DFT results

| crystal | symmetry | case | functional | remark | top optical phonon [cm-1] |
|---|---|---|---|---|---|
| Sn₂PbSi | P6̄m2 | same cell size and shape as Sn₂GeSi | HSE06 | without LO-TO splitting | 483 |
| magnesium peroxide | Pa3̄ | -3% (001) biaxial strain | r2SCAN | without LO-TO splitting | 932 |
| Cu₂CdTiS₄ | I4̄2m | - | AM05 | without LO-TO splitting | 414 |
| 1T-titanium(IV) sulfide | - | +1% [112̄0] uniaxial strain | GFN1-xTB (tight binding) | doubtful: it relaxed to a cell whose proportions differ from the given one's by over 8%; without LO-TO splitting | 311 |
| ZnHfN₂ | I4₁/amd | - | PBEsol | without LO-TO splitting | 577 |
| Ti₆CN₅ | P3̄m1 | - | PET-OMat-S (machine-learned potential) | without LO-TO splitting | 666 |
| Ta₄NiIr₇ | C2/m | - | HSE06 | without LO-TO splitting | 216 |
| Ge5SSe2Te2 | R3m | - | PBEsol | without LO-TO splitting | 226 |
| ordered Sc₀.₅Ga₀.₅N | R3̄m | -1% [0001] uniaxial strain | PBEsol | without LO-TO splitting | 642 |
| SrPt₃In₂ | P6/mmm | same cell size and shape as SrPt₃Al₂ | PET-MAD-S 1.6 (machine-learned potential) | without LO-TO splitting | 320 |
| TiV2Co6Sn3 | Immm | - | r2SCAN | without LO-TO splitting | 274 |
| Mg₂PbSe₄ | I4̄2m | - | PET-OMat-S (machine-learned potential) | without LO-TO splitting | 267 |